Calculated properties

otherwise unpassivated Si(001)-(2×1) with Ge in the topmost layer, reaction SiH2Cl* → SiHCl* + H* (decomposition of an adsorbed fragment; the group's H moves to a surface Ge atom that is three or more bonds from its site, and its Si atom bonds to a surface Ge atom that is three or more bonds from its site) at the two atoms of one dimer (Ge-SiH2Cl and Ge-Cl), 2.36 nm² cell; r2SCAN+rVV10; zero-point energy correction to the activation energy: -0.05 eV
Si(100)-(2×1) slab fully Br-capped at the dimers, one Br per dimer atom, etch step (*Si)SiBr3 → *SiBr + SiBr2(g) (SiBr2 leaving; once the site has reacted with 2 HBr), 1.18 nm² cell; r2SCAN+rVV10 (remark: includes the strain of a crowded layer); ZPE correction to the activation energy: -0.04 eV; ZPE(separated products) − ZPE(reactants): -0.05 eV
α-cristobalite SiO2(101) surface with 4.9 single silanols/nm², etch step (*O)Si(CH3)3 + HCl(g) → *OH + SiCl(CH3)3(g) (HCl breaking the last Si-O back bond), 1.63 nm² cell; r2SCAN+rVV10; zero-point energy correction to the barrier relative to the adsorbed reactant: 0.07 eV; zero-point energy correction to the TS energy with respect to the isolated reactants: 0.14 eV; zero-point energy term in the adsorption energy of the pre-reaction complex: 0.07 eV; zero-point energy correction to the reaction energy from separated reactants to separated products: 0.10 eV